| compound | space group | method | result |
|---|---|---|---|
| Ag2MnInSe4 | I-4 | r2SCAN+rVV10 | spontaneous magnetization 0.22 T; spin polarization at E_F 100 % |
| C₁₂H₁₀N₂O₅Pb | Cc, no. 9 | r2SCAN+rVV10 | ΔE(VB1–VB2) 0.00 eV |